formula; symmetry; system; functional; remark; result
D022 NbAl3; I4/mmm; at 600 K; DFT (r2SCAN); "metallic, and in good metals electrons carry most of the heat; the lattice part leaves out scattering by electrons, so may be too high"; "phonon thermal conductivity (κph) 15 W/(m K); isotopically pure lattice thermal conductivity 15 W/(m K); phonon thermal conductivity κph in grains of size 100 nm 12 W/(m K); phononic thermal diffusivity 6.0 mm²/s; CV 2.53 MJ/(m³ K); mode-heat-capacity-weighted average anharmonic linewidth as a percentage of frequency 1.1"
RbBiS2; R-3m; at 300 K; r2SCAN+rVV10; -; "phonon frequency below which 50% of the heat is carried for a grain size of 100 nm 55 1/cm; phonon frequency below which 90% of the heat is carried for a grain size of 100 nm 134 1/cm"
Mg3Ni3MnO8; R-3m; at 300 K; r2SCAN+U; -; "phonon thermal conductivity (κph) 13 W/(m K); isotopically pure lattice thermal conductivity 14 W/(m K); phonon thermal conductivity κph in grains of size 100 nm 7.9 W/(m K); phononic thermal diffusivity 4.1 mm²/s; CV 3.21 MJ/(m³ K); mode-heat-capacity-weighted average anharmonic linewidth as a percentage of frequency 1.3"
KSb(PO4)2; R-3; at 300 K; DFT (r2SCAN); -; "phonon thermal conductivity in the a direction inside one 100 nm grain 2.3 W/(m K); κL ∥ b (within one 100 nm grain) 2.3 W/(m K); κL ∥ c (within one 100 nm grain) 0.62 W/(m K)"
Nd2CoPtO6; P21/c; -; r2SCAN+U; -; "1D u_rms(Nd) at 0 K 0.032 angstrom; 1D u_rms(Co) at 0 K 0.039 angstrom; 1D u_rms(Pt) at 0 K 0.025 angstrom; 1D u_rms(O) at 0 K 0.055 angstrom"
Cu3NbTeSe3; R3m; -; DFT (r2SCAN); -; "√⟨u_c²⟩ of Cu at 298 K 0.116 angstrom; root mean square atomic displacement (Cu, ⊥ c, 298 K) 0.120 angstrom; √⟨u_c²⟩ of Nb at 298 K 0.080 angstrom; root mean square atomic displacement (Nb, ⊥ c, 298 K) 0.082 angstrom; √⟨u_c²⟩ of Te at 298 K 0.088 angstrom; root mean square atomic displacement (Te, ⊥ c, 298 K) 0.107 angstrom"
Na4Al3Si3O12Cl; P-43n; at 300 K; DFT (r2SCAN); -; "median MFP of heat-carrying phonons 75 nm; median group velocity of heat-carrying phonons 3.2 km s⁻¹; median relaxation time of heat-carrying phonons 17 ps"
ScTaS4; P2/m; electrons; HSE06 + spin-orbit coupling; -; "maximum PF/τ at 300 K 25 ×10¹⁰ W/(m K² s); maximum PF/τ at 600 K 50 ×10¹⁰ W/(m K² s); maximum PF/τ at 900 K 64 ×10¹⁰ W/(m K² s)"
Sr3(BO3)2; R-3c; electrons; r2SCAN + spin-orbit coupling; -; "Seebeck coefficient at 600 K and a carrier concentration of 1e+18 cm⁻³ -491 μV K⁻¹; Seebeck coefficient at 600 K and a carrier concentration of 1e+19 cm⁻³ -295 μV K⁻¹; Seebeck coefficient at 600 K and a carrier concentration of 1e+20 cm⁻³ -122 μV K⁻¹"
ordered In0.875Ga0.125P; F-43m; -; r2SCAN+rVV10 and r2SCAN; -; "maximum longitudinal piezoelectric coefficient e33* 0.02 C m⁻²; maximum longitudinal piezoelectric strain constant 0.2 pC/N; max. shear d coefficient 0.3 pC/N; hydrostatic charge coefficient dh (absolute value) 0.0 pC/N; highest longitudinal piezoelectric coefficient g 1.7 mV m/N; largest squared thickness coupling factor 0.0 %"
InSnSbSe; R3m; -; r2SCAN+rVV10; -; "mean vibrational wavenumber of the In sublattice 103 1/cm; mean vibrational wavenumber of the Sn sublattice 98 1/cm; mean vibrational wavenumber of the Sb sublattice 113 1/cm; mean vibrational wavenumber of the Se sublattice 114 1/cm"
Sr2FeH6; Fm-3m; at 300 K; DFT (r2SCAN); -; "frequency ω at which the normalized cumulative κL reaches 50% 84 1/cm; frequency ω at which the normalized cumulative κL reaches 90% 144 1/cm"